PBEsol on HSE06 geometries gives the Sc_Zr–Ta_Zr complex in monoclinic ZrO2 (charge -1, spin 1/2, about C1 symmetry, nucleus: Zr with 7 O at 2.05 to 2.28 Å, 3.45 Å from the atom with the most spin) (remark: hardly checked against measurements for such a metal; the isotropic part lacks core polarization) a ⁹¹Zr anisotropic hyperfine coupling constant b (A∥ = a + 2b) of 0.75 MHz.
DFT (r2SCAN) gives Bi_C in Ta2C (space group P-3m1) (element-rich limits at μ_i = μ_i(pure element) or where a vacancy formation energy reaches zero, other compounds neglected) (remark: not checked against measurements) a heat of solution of bulk bismuth at the Ta-rich limit of 9.19 eV and a heat of solution of bulk bismuth at the C-rich limit of 11.39 eV.
DFT (r2SCAN) predicts that an O atom (bonded to 2 Ga and 1 Zn; 1.84 Å from the defect) at an O vacancy (charge +2; the missing O was bonded to 3 Ga; nearest metals Ga at 1.8 Å, Ga at 1.8 Å, Ga at 2.3 Å, Zn at 3.3 Å and Zn at 3.4 Å) in amorphous Ga-Zn oxide (Ga:Zn = 1:1) (remark: such values missed their lab check; a learned potential made the glass; includes a lasting rearrangement of the glass) has a ¹⁷O NMR quadrupolar coupling parameter C_Q of 5.86 MHz and an asymmetry parameter of the nuclear quadrupole interaction of 0.71.
HSE06-D3(BJ)//r²SCAN+rVV10 gives the reaction O-H* + WF6 → O-WF5* + HF (first ligand exchange) on α-quartz SiO2(10-10) with 7.6 vicinal silanols per nm² (1.31 nm² cell) (remark: not checked against measurements) an E_ads before reaction (negative = bound) of -0.36 eV, a ΔE_rxn from the separated reactants to the separated products of 0.03 eV, an energy of the adsorbed products relative to the separated reactants, before desorption of 0.17 eV and a desorption energy of the volatile product of -0.14 eV.
CCSD(T)//ωB97X-D3(BJ) gives the gas-phase dissociative electron attachment e⁻ + PhPO3H2 → C6H6O3P (SMILES [O]P(=O)(O)c1ccccc1) + H⁻ (parent molecule: phenylphosphonic acid) (remark: not checked against measurements) a thermodynamic energy threshold E_thr at 0 K of 4.19 eV.
DFT (r2SCAN) predicts that SiGe (F-43m) at a substitutional S doping level of 3.7×10²⁰ cm⁻³ (Si-site dopant fraction x = 1.56%) (ordered alloy phase, neutral dopant superlattice, r2SCAN cell parameters of the undoped host, -43m symmetry at the dopant) (remark: not checked against measurements; another form is close in energy, and other methods may prefer it) has a mean S nearest-neighbour bond length of 2.528 angstrom, a shift of S away from its nominal lattice site of 0.00 angstrom, a mean nearest-neighbour distance at the substitution site in the pristine host of 2.402 angstrom, an average relative change in lattice parameter for an unconstrained cell of 0.040 %, a doping-induced linear strain coefficient β (ε = βN) of 1.11 Å^3 and a calculated bandgap variation arising from impurity-induced lattice strain alone of 0.002 eV.
LAK on r²SCAN+rVV10 geometries predicts that Mo-site-doped 2H-MoSe2 (P63/mmc) with an atomic ratio Ru/(Mo + Ru) of 4.17% (6.7×10²⁰ cm⁻³) (bulk layered crystal, periodic neutral dopants, undoped r2SCAN+rVV10 lattice, site symmetry mm2, no SOC) (remark: not checked against measurements; another form is close in energy, and other methods may prefer it) has a doping-induced energy shift of the bottom level of the split CB edge manifold of -0.207 eV, a fraction of conduction-band-edge spectral weight in the lowest of the split levels of 16 %, a doping-induced shift of the second-lowest level of the split conduction band edge of -0.089 eV, a fraction of conduction-band-edge spectral weight in the second lowest of the split levels of 18 %, a shift of the third-lowest component of the split CBM relative to the undoped CBM of 0.007 eV and a share of spectral weight in the third-lowest sublevel of the split CBM of 41 %.
hybrid DFT (HSE06) gives the Ta_Hf–Y_Zr complex in HfZrO4 (space group Pc) (polar orthorhombic phase, Hf and Zr in alternate (001) planes, charge +1, spin 1/2, about C1 symmetry, nucleus: O with 2 Hf at 2.05 to 2.28 Å and 1 Zr at 2.17 Å, 2.39 Å from the atom with the most spin) (remark: a lower, rearranged state exists) a ¹⁷O hyperfine coupling (A_xx + A_yy + A_zz)/3 of -35.2 MHz, an A_dip(¹⁷O) (A∥ = A_iso + 2A_dip) of -41.9 MHz, a C_Q(¹⁷O) of -4.15 MHz, a nuclear quadrupole coupling asymmetry η of 0.46, a spin density integrated over the atom's Voronoi cell of 0.254 electrons and a s contribution to the site's PAW-sphere spin magnetisation of 0.006 electrons.
DFT (r2SCAN) gives migration of the Ga interstitial in CaF2 (space group Fm-3m) (path: the lowest for long-range travel, charge +1) (remark: not checked against measurements) an E_m of 1.62 eV.
rev-vdW-DF2 on r²SCAN+rVV10 geometries predicts that the reaction Zn-O + NH3 → Zn-NH2 + H-O of one molecule with one Zn-O bond in amorphous ZnSnO3 (at one 1.92 Å bond picked for a low transition state, with the attacked Zn bonded to 4 O, and the leaving O to 2 Zn and 1 Sn at angles of 123° and 125° to the bond) (remark: the same calculation in r2SCAN+rVV10 missed its lab check on reaction energies; a learned potential made the glass; other bonds change too; the search is unsure in glasses with a metal; the attacked bond doesn't fully break) has an energy of the product minus that of the free molecule plus the empty glass of 0.98 eV.
DFT (r2SCAN) gives Sb_In in bixbyite In2O3 (q = +2, In site (6 × O, 2.18 Å)) a q_Bader(O) averaged over 6 atoms 2.0 Å from the defect center of -1.28 e, a q_Bader(In) averaged over 6 atoms 3.4 Å from the defect center of 1.93 e and a q_Bader(In) averaged over 3 atoms 3.9 Å from the defect center of 1.94 e.
RPBE//rev-vdW-DF2 predicts that Rh(PF3) adsorbed on Si-terminated MnP-type RhSi(011) (axes b < a < c) precovered with 15.2 Si per nm² (1.58 nm² cell) (remark: the same calculation in rev-vdW-DF2 missed its lab check on clean surfaces) has a ΔE_f [Rh(s), HF(g), PH3(g), H2(g) reference] of -2.97 eV and a ΔE_ads relative to the clean surface (positive = weaker adsorption) of -1.16 eV.
DFT (r2SCAN) predicts that one impact of a neutral 75 eV Ar atom on fluorinated monoclinic HfO2(-111), with 18.3 F per nm² (incident along the normal, on a line that passes 1.14 Å from F 1.0 Å above the top and 1.30 Å from Hf 0.5 Å below the top, slab at 0 K) (remark: not checked against measurements; a longer run might end differently; one trajectory, not a mean) has a lasting energy change of the relaxed slab holding the Ar and whatever left it, at rest, relative to the untouched slab and the free projectile of 3.09 eV.
transition-state theory with Eckart tunneling on PW6B95-D3(BJ)//ωB97X-D3(BJ) predicts that the gas-phase oxidative addition Rh(EtCp) + CH3OH → RhH(CH3O)(EtCp) (remark: the same calculation in ωB97M-V missed its lab check on rates; needs a change of spin, so may be far slower; another path, which needs no crossing of spins, may set the rate; may be far slower at low pressure) has a log10 of the HPL rate coefficient (cm³ molecule⁻¹ s⁻¹) on the singlet PES at 100 °C of -16.6, a log10 of the HPL rate coefficient (cm³ molecule⁻¹ s⁻¹) on the singlet PES at 200 °C of -16.5, a log10 of the HPL rate coefficient (cm³ molecule⁻¹ s⁻¹) on the singlet PES at 300 °C of -16.4 and a log10 of the HPL rate coefficient (cm³ molecule⁻¹ s⁻¹) on the singlet PES at 400 °C of -16.2.
HSE06 ΔSCF on r²SCAN geometries predicts that an In atom (with a share of the trapped electrons; neighbours O at 2.13, 2.13, 2.15 and 2.53 Å; nearest metal In at 2.84 Å; 2.26 Å from the defect) at an O vacancy holding one H (charge -1; as H on metal; the missing O was bonded to 4 In; nearest metals In at 2.0 Å, In at 2.2 Å, In at 2.3 Å, In at 2.6 Å and Zn at 3.5 Å) in a-InZnO (In:Zn = 2:1) (remark: not checked against measurements; a learned potential made the glass; it may ionize in a larger cell; metals trap two of the electrons, and in HSE06 such forms are almost never as stable as charge +1; without the cell's charged background, about 0.2 eV higher per unit of positive charge) has an In 3d core-level binding energy shift relative to the In average in the defect-free film of -0.34 eV.
LC-ωPBE-D3(BJ)/SMD//B3LYP-D4 with no outer waters predicts that the aqueous conversion of [Pb(SO4)(OH)(H2O)]⁻ (distorted trigonal pyramidal, singlet, ligand bound by 1 sulfuryl O) to [Pb(SO4)(OH)(H2O)2]⁻ (seesaw, singlet, ligand bound by 1 sulfuryl O) (balanced by liquid water; ligand, in any protonation state: sulfate) (remark: not checked against measurements) has a change in standard Gibbs free energy at 25 °C of 16.3 kJ mol⁻¹.